Computed values

| Crystal | Case | Theory | Remark | Result |
|---|---|---|---|---|
| slab model of the monoclinic HfO2 (111) surface (P21/c, free-standing, 2 cation layers) | bare | r2SCAN+rVV10 | the same calculation in HSE06 missed its lab check; the k-mesh can miss a band edge | ionisation energy (from the bulk band edge, mean of both faces) 7.34 eV |
| amorphous Al2O3 with 7.2 F per nm² | reaction Al(CO)* + 3 F* → Al vacancy + AlF3(CO)(g) at a top Al atom (originally bonded to 2 O and 2 F), 1.11 nm² cell | rev-vdW-DF2//r2SCAN+rVV10 | not checked against measurements; a state may be metastable; one patch of a glass that a learned potential made; the surface is metastable, as it has a lower form | desorption energy of the etch product 2.28 eV |
| the gas-phase reaction cyclo[C(CH3)CH2CH2CH2CH2CH] → cyclo[C(CH3)CHCH2CH2CHCH] + H2 | - | r2SCAN+rVV10//PBE0-D3(BJ) | the same calculation in ωB97M-V missed its lab check on main-group barriers | activation enthalpy at 298 K (one step) 235.5 kJ/mol |
| bare Co(0001) | reaction Ru(tmm)(CO)3 → Ru(tmm)(CO)2* + CO* (Ru(tmm)(CO)3 = tricarbonyl(trimethylenemethane)ruthenium), 0.84 nm² cell | r2SCAN+rVV10 | this method missed its lab check on barriers; the adsorbed molecule has a nearly broken bond | activation barrier (from the adsorbed state) 0.34 eV |